DD-PBE0 on HSE06 geometries predicts that a complex of S replacing P and the In vacancy (SP–VIn) in InP (charge 0, spin 1, about Cs symmetry, nucleus: P with 4 In at 2.56 to 2.57 Å, 4.07 Å from the atom with the most spin, mean of 2 alike) (remark: the ground state is unsure; the isotropic part lacks core polarization) has an isotropic ³¹P hyperfine coupling constant of 14.6 MHz and a dipolar ³¹P hyperfine coupling T (A∥ = A_iso + 2T) of 8.46 MHz.